First-principles data

AuCuF6 (P21/c, #14) by OFR2 (remark: doubtful: it includes the strain energy of another functional's geometry) → formation energy -1.2 eV atom⁻¹
AgCu6Ge (Amm2) by DFT (PBEsol) → theoretical band gap 0.0 eV
ZrSnTe4 (Cmc21, #36), atomically thin sheet, 2-layer by r²SCAN+rVV10 → CBM depth below vacuum 4.1 eV
InAl4N2P3(11-20) surface (R3m, #160), thickness t = 7.3 Å by SG4 (remark: doubtful: it includes the strain energy of another functional's geometry) → surface energy σ 0.7 J/m^2
CoPdNi5(11-20) surface (R3m, #160), thickness t = 6.3 Å by DFT (PBEsol) → net magnetic moment μ 0.8 μ_B/atom
Hf3Zr2MnGaSb2 (Amm2, #38) by PBEsol+DMFT → theoretical band gap 0.0 eV
Co5Al6 (C2/m, #12) by vdW-DF3-opt2 → DOS within ~0.4 eV of E_F 0.458 states/eV per atom
Ni2FeTaO6 (R3, #146), P_{O} defect (site 1 of 2), substituted fraction x = 1/24 by DFT (PBEsol) → theoretical energy of the lowest unoccupied state relative to the highest occupied state 0.067 eV
SrPt2In2 (P-1), Pb substituting for In (4-fold site), 1 in 12 by DFT (PBEsol) → substitutional energy 0.5 eV
LiLa2SbO6 (P21/c), (010) surface, 5.7 Å film by r2SCAN meta-GGA → ionisation energy 5.6 eV
TiNb14Al (P4/mmm, #123), V_{Nb}× defect (site 1 of 5), cell size N_atoms = 32 by r2SCAN meta-GGA → average outward displacement of the defect's nearest neighbors -0.109 Å, maximum host-atom displacement 0.166 Å
TaTi3C4 (Cmmm, #65), Mn_{Ti} defect (site 1 of 2), substituted fraction x = 1/12 by r2SCAN meta-GGA → substitutional energy 2.9 eV
Y6In2CO (Fm-3m), neutral Y vacancy, 30-atom cell by DFT (PBEsol) → DOS within ~0.4 eV of E_F 0.385 states/eV per atom
La2Co3Ir (R-3m) by MACE-MPA-0 (machine-learned potential) → polycrystalline transverse sound velocity 1.359 km s⁻¹, Debye temperature from elastic constants 177.8 K
In3AlAs2Sb2 (Pmm2), Se substituting for As (next to 4 In), 1 in 8 by HSE06 hybrid DFT (remark: doubtful: it includes the strain energy of another functional's geometry) → substitutional energy 0.3 eV
CrTi2MoN4(11-20) surface (P3m1, #156), thickness t = 4.2 Å by DFT (PBEsol) → surface energy σ 2.6 J/m^2
ordered AgTe1.5S0.5 (Cc, #9) by DFT (PBEsol) → unit-cell edge length a 7.128 Å, b-axis lattice constant 12.04 Å, unit-cell edge length c 7.226 Å, ρ 7.313 g/cc, ⟨d_NN⟩ 2.707 Å, β (conventional cell) 112.5 deg
Sc3S4 (Cmmm), P substituting for S (4-fold site), 6.25% P by r2SCAN meta-GGA → unit-cell edge length a 7.434 Å, b-axis lattice constant 10.25 Å, unit-cell edge length c 3.697 Å, average distance from the dopant site to its 4 nearest neighbors 2.548 Å, ΔV_atom/V_atom 0.615 %
La2Cu2O5 (Pbam, #55), Hf_{La} defect, substituted fraction x = 1/8 by r²SCAN+SOC → DOS within ~0.4 eV of E_F 0.260 states/eV per atom
Sc4InGeC2 (P-6m2) by MACE-MPA-0 (machine-learned potential) (remark: without LO-TO splitting) → highest phonon wavenumber at q = 0 (without LO–TO splitting) 456 cm⁻¹
Co2TeO3Cl2 (P21/m), sheet, 2 layers by rVV10 → maximum site-projected spin moment 2.469 Bohr magnetons
Sc3Cu2 (P4/mmm), (110) surface, 9.1 Å film by r²SCAN+D3(BJ)-ATM (remark: doubtful: it includes the strain energy of another functional's geometry) → surface energy σ 1.5 J/m^2
Zr5Ge4 (P63/mcm, #193), Ta_{Zr} defect (7-fold site), substituted fraction x = 1/20 by DFT (PBEsol) → substitutional energy 1.1 eV
NbPt5Pd2 (I4/mmm, #139), Pt_{Nb}× defect, 32-atom supercell, referenced to the pure elements by r2SCAN meta-GGA → E_form 2.9 eV